compound; space group; case; theory; frequency of the lowest Γ-point optical mode (negative values denote imaginary frequencies) [cm⁻¹]
Y2Au6Al; C2/m; -; MACE-MPA-0 (machine-learned potential); 29.33
Zr3PtNiCuAl3; P-6; -; EAM (force field); 73.31
V3SnO8; P2; -; MACE-MPA-0 (machine-learned potential); -142.2
monoclinic tin(IV) fluoride (SnF4); C2/c; under an applied pressure of 2 GPa; rVV10; 109.3
hcp cadmium; -; under an applied pressure of 3 GPa; PET-OMAD-S (machine-learned potential); 40.24
Ba6CdBiSb; P-6; -; SevenNet-0 (machine-learned potential); 31.14
tetragonal tungsten molybdenum germanide WMo4Ge3; I4/mcm; -; PET-MAD-S 1.6 (machine-learned potential); 90.70
trigonal C8 Si5 W3; P3m1; -; PET-OMat-S (machine-learned potential); 43.32